tetragonal Ir5VNb4 in P4/mmm was studied in r²SCAN+SOC, where its formation energy from the elements equals -0.58 eV/atom.

trigonal W2Nb2S7Te in P3m1 was studied in rVV10, where its formation energy from the elements equals -0.88 eV/atom.

Ba2SnSiGe2 in Pc was studied in vdW-DF2 (remark: doubtful: it includes the strain energy of another functional's geometry), where its formation energy from the elements equals -0.43 eV/atom.

Within optB86b-vdW, monoclinic Ag2KCs3As2 in Pm is found to have a formation energy from the elements of -0.42 eV/atom.